Computed values

- Eu2Sc2Sn2O (I4/mmm, no. 139): r2SCAN formation energy -1.55 eV/atom
- V2CoPt3 (Cmmm, no. 65): r2SCAN formation energy -0.48 eV/atom
- YZr2RhPt2Zn3 (Amm2): r2SCAN formation energy -0.83 eV/atom
- Ti10Sb7 (P-31m, no. 162): r2SCAN formation energy -0.57 eV/atom